Ta5NbC4 (space group P4/m) by PET-OMat-S (machine-learned potential) → Voigt–Reuss–Hill shear modulus 109.7 GPa, polycrystalline Young's modulus (Hill) 289.3 GPa, highest Gamma-point phonon wavenumber of the calculated cell 538.1 cm⁻¹, excess enthalpy over a mechanical mixture of P4/mbm Nb₃C₂ and P4/mbm Ta₃C₂ 1.378 meV atom⁻¹, Poisson's ratio νH in the Hill approximation 0.319, polycrystalline longitudinal sound velocity 5.394 km/s
ReO3-type calcium hexafluorozirconate, (001) in-plane biaxial strain of +2.4% by r2SCAN → static εr 6
potassium tantalum arsenide (KTaAs₂) (space group I4̄2d) by HSE06 → theoretical direct gap Eg,dir 1.087 eV
V₄Cu₂CN (space group P3̄m1) by PBEsol → theoretical VBM–CBM gap 0.0 eV
Ir₂AgZn₄ intermetallic (space group Cmmm) by r2SCAN → ρ 11.71 g/cm^3, mean nearest-neighbour (NN) spacing 2.562 Å, cell length a 5.869 Å, b 8.582 Å, unit cell dimension c 4.245 Å, mean distance between the silver site and the 12 closest atoms 2.742 Å
VNi intermetallic (space group P2₁/m), uniaxial strain ∥ [010]: -1.6% by r2SCAN → density of electronic states g(E) within roughly 0.2 eV on either side of the Fermi level 1.167 states/eV per atom, average band velocity magnitude at EF 2.588 10⁵ m/s, elastic strain energy 2.972 meV atom⁻¹, applied uniaxial stress (σ > 0 for tension) -5.086 GPa
Cu₂CdSnSTe₃ (space group Cm), at p = 1 GPa by TM (remark: doubtful: the gap is so narrow that the bands may be crossed or inverted) → theoretical VBM–CBM gap 0.1 eV
vanadium pentoxide (space group P1̄), at p = 12 GPa by SevenNet-0 (machine-learned potential) → highest Gamma-point phonon wavenumber of the calculated cell 922.5 cm⁻¹
tantalum bismuth vanadium oxide (TaBiV₂O₁₀) (space group Amm2) by PBEsol+U → conduction-band effective mass 1.43 m_e
MgHf3N4 (space group Pm-3m) by LAK → density of electronic states g(E) within roughly 0.2 eV on either side of the Fermi level 0.142 states/eV per atom
GaIn₂SbTe₆ (space group Pm) by r²SCAN+rVV10 → cell volume per atom 31 Å^3/atom
Li3AuSe2 (space group R-3c) by PBEsol+D3(BJ) → cell volume per atom 18 Å^3/atom